Relaxed structures from a DFT study of Al substituting for Si at the coincidence interface of C54 TiSi2(001) with Ta-terminated WC-type TaN(0001)

They can include metastable forms and reference structures, such as a clean host or a free molecule. Learned potentials proposed many of the starting structures, and made any amorphous part.

A slab (AlN57Si83Ta76Ti42), relaxed in r2SCAN with the first 59 atoms held:
259
Lattice="11.873 4.1324 0 2.3153 12.3972 0 0 0 34.83" pbc="T T F"
N 11.844 4.145 13.745
N 8.96 4.377 13.738
N 6.085 4.59 13.733
N 10.556 6.762 13.746
N 7.686 6.989 13.722
N 4.837 7.207 13.717
N 1.982 7.398 13.747
N 12.201 9.172 13.735
N 6.466 9.595 13.705
N 3.54 9.807 13.711
N 9.671 14.342 13.713
N 4.454 2.196 13.775
N 1.575 2.393 13.783
N 3.201 4.788 13.755
N 9.325 9.377 13.777
N 10.945 11.767 13.788
N 8.063 11.978 13.762
N 5.159 12.203 13.761
N 12.563 14.166 13.763
Ta 7.452 3.585 15.12
Ta 4.952 8.907 15.101
Ta 4.6 3.892 15.247
Ta 1.677 4.059 15.21
Ta 11.893 5.793 15.221
Ta 8.993 6.063 15.205
Ta 6.201 6.26 15.228
Ta 3.402 6.442 15.21
Ta 10.73 8.451 15.205
Ta 7.803 8.623 15.22
Ta 2.095 9.028 15.248
Ta 12.369 10.837 15.216
Ta 6.556 11.261 15.179
Ta 3.634 11.432 15.209
Ta 11.091 13.462 15.218
Ta 8.157 13.649 15.183
Ta 2.965 1.464 15.34
Ta 9.436 11.041 15.331
Ta 12.641 15.888 15.252
Si 10.111 5.504 17.448
Si 2.297 7.098 17.423
Si 11.968 9.564 17.449
Si 7.32 9.838 17.435
Si 5.025 10.939 17.399
Si 9.688 13.972 17.405
Si 5.088 2.686 17.46
Si 5.08 5.472 17.479
Si 7.348 7.04 17.46
Si 12.4 7.008 17.458
Ti 7.539 4.386 17.619
Ti 4.884 8.118 17.614
Si 2.646 9.87 17.597
Si 12.076 15.005 17.581
Ti 2.792 4.176 17.679
Ti 9.619 8.371 17.657
Ti 11.904 12.332 17.666
Ti 2.766 12.532 17.655
Ti 7.364 12.45 17.655
Si 2.771 1.491 17.88
Si 9.625 11.016 17.877
Ta 2.973 1.469 6.51
Ta 7.47 3.642 6.503
Ta 4.588 3.86 6.507
Ta 1.707 4.078 6.51
Ta 11.966 5.819 6.509
Ta 9.086 6.036 6.504
Ta 6.204 6.253 6.501
Ta 3.323 6.47 6.504
Ta 10.701 8.429 6.508
Ta 7.821 8.647 6.503
Ta 4.939 8.864 6.5
Ta 2.058 9.081 6.504
Ta 12.316 10.82 6.508
Ta 9.436 11.039 6.509
Ta 6.555 11.258 6.506
Ta 3.674 11.475 6.505
Ta 11.05 13.43 6.507
Ta 8.169 13.648 6.508
Ta 12.666 15.823 6.506
N 4.471 2.192 7.983
N 1.591 2.411 7.985
N 11.849 4.152 7.981
N 8.969 4.368 7.977
N 6.086 4.585 7.976
N 3.206 4.802 7.981
N 10.585 6.762 7.981
N 7.704 6.979 7.975
N 4.822 7.195 7.974
N 1.941 7.413 7.979
N 12.2 9.153 7.983
N 9.32 9.373 7.981
N 6.439 9.59 7.975
N 3.556 9.807 7.976
N 10.934 11.763 7.983
N 8.055 11.981 7.982
N 5.172 12.2 7.981
N 12.549 14.155 7.979
N 9.668 14.371 7.98
Ta 2.971 1.469 9.411
Ta 7.468 3.642 9.397
Ta 4.586 3.859 9.404
Ta 1.706 4.077 9.408
Ta 11.964 5.819 9.407
Ta 9.084 6.036 9.399
Ta 6.204 6.253 9.395
Ta 3.322 6.469 9.399
Ta 10.7 8.429 9.405
Ta 7.821 8.647 9.398
Ta 4.939 8.864 9.392
Ta 2.058 9.08 9.4
Ta 12.316 10.82 9.406
Ta 9.436 11.039 9.409
Ta 6.554 11.258 9.401
Ta 3.672 11.475 9.401
Ta 11.05 13.429 9.404
Ta 8.168 13.647 9.404
Ta 12.665 15.823 9.402
N 4.823 7.195 10.845
N 6.442 9.592 10.847
N 3.555 9.808 10.849
N 4.466 2.191 10.867
N 1.59 2.409 10.869
N 11.846 4.152 10.86
N 8.968 4.368 10.852
N 6.084 4.584 10.852
N 3.205 4.799 10.859
N 10.582 6.762 10.859
N 7.703 6.98 10.851
N 1.944 7.412 10.858
N 12.2 9.154 10.862
N 9.322 9.376 10.861
N 10.935 11.761 10.864
N 8.057 11.98 10.861
N 5.171 12.204 10.863
N 12.551 14.155 10.859
N 9.668 14.368 10.854
Ta 2.965 1.468 12.334
Ta 7.467 3.639 12.291
Ta 4.583 3.855 12.313
Ta 1.704 4.075 12.317
Ta 11.957 5.819 12.316
Ta 9.082 6.037 12.303
Ta 6.2 6.252 12.294
Ta 3.327 6.464 12.304
Ta 10.699 8.433 12.312
Ta 7.825 8.654 12.299
Ta 4.942 8.866 12.281
Ta 2.059 9.081 12.308
Ta 12.321 10.821 12.314
Ta 9.443 11.039 12.332
Ta 6.557 11.261 12.303
Ta 3.67 11.477 12.304
Ta 11.054 13.424 12.311
Ta 8.168 13.643 12.307
Ta 12.662 15.821 12.311
Ti 3.793 6.25 19.615
Ti 8.612 6.255 19.619
Si 8.684 3.509 19.709
Si 6.183 4.846 19.684
Si 10.969 4.835 19.719
Si 1.407 4.876 19.69
Si 10.997 7.623 19.675
Si 6.229 7.658 19.689
Si 3.729 8.993 19.702
Ti 6.157 10.382 19.7
Si 13.297 11.808 19.721
Ti 8.563 14.521 19.714
Ti 1.458 2.141 19.803
Si 3.913 3.472 19.778
Si 8.493 9.026 19.774
Ti 10.947 10.36 19.797
Si 3.854 11.784 19.796
Si 8.535 11.797 19.831
Si 6.19 13.108 19.836
Si 10.862 13.124 19.809
Ti 13.3 14.519 19.777
Si 3.794 4.878 21.83
Si 8.552 4.876 21.832
Ti 6.207 6.247 21.831
Si 3.845 7.626 21.816
Si 8.614 7.622 21.837
Si 6.136 8.973 21.847
Si 1.445 0.724 21.913
Ti 3.851 2.126 21.925
Si 1.5 3.544 21.89
Si 6.269 3.532 21.863
Ti 10.974 6.246 21.857
Ti 1.425 6.256 21.856
Si 10.898 8.956 21.882
Ti 3.792 10.362 21.876
Ti 8.541 10.38 21.912
Si 6.197 11.746 21.912
Si 10.947 11.778 21.902
Si 13.265 13.125 21.884
Si 8.511 13.155 21.918
Ti 10.92 14.541 21.895
Si 13.323 15.908 21.89
Si 4.982 6.934 23.943
Si 0.295 1.434 24.035
Si 2.57 2.791 24.022
Si 7.356 2.812 24.01
Ti 5.002 4.181 23.986
Ti 9.768 4.182 23.992
Si 2.667 5.573 23.957
Si 7.423 5.569 23.992
Si 9.768 6.931 23.989
Ti 2.639 8.316 23.98
Ti 7.391 8.319 23.979
Ti 12.134 8.333 23.989
Si 5.04 9.714 23.969
Si 9.799 9.711 23.99
Si 2.58 11.067 24.01
Si 7.344 11.077 24.044
Si 12.1 11.061 24.018
Ti 4.987 12.453 24.031
Ti 9.741 12.462 24.022
Si 7.386 13.838 24.045
Si 12.15 13.829 24.007
Ti 2.684 4.216 26.117
Si 5.036 5.616 26.089
Si 9.728 5.584 26.101
Si 2.601 6.911 26.098
Si 7.326 6.938 26.123
Ti 5.018 8.319 26.085
Ti 9.723 8.337 26.118
Si 2.684 9.675 26.129
Si 7.436 9.696 26.14
Si 5.019 11.038 26.132
Si 9.76 11.036 26.132
Si 9.754 13.856 26.143
Si 12.087 15.193 26.128
Si 2.614 1.472 26.172
Si 4.967 2.814 26.152
Ti 7.392 4.186 26.2
Al 12.102 6.949 26.248
Si 12.184 9.67 26.157
Ti 2.601 12.396 26.209
Ti 7.381 12.456 26.227
Ti 12.126 12.457 26.189
Si 6.008 4.926 28.222
Si 10.856 5.141 28.223
Si 1.621 7.672 28.231
Ti 8.502 14.528 28.245
Ti 13.375 14.545 28.219
Si 3.824 3.511 28.3
Si 8.822 3.492 28.28
Si 1.41 4.67 28.289
Ti 3.783 6.237 28.254
Ti 8.501 6.25 28.255
Si 6.148 7.641 28.266
Si 3.868 8.953 28.289
Si 8.582 8.994 28.289
Ti 6.258 10.363 28.271
Ti 11.033 10.413 28.278
Si 3.982 11.614 28.269
Si 8.763 11.675 28.268
Si 6.016 13.19 28.266
Si 10.798 13.264 28.284
Ti 1.467 2.024 28.427
Si 10.801 7.767 28.418
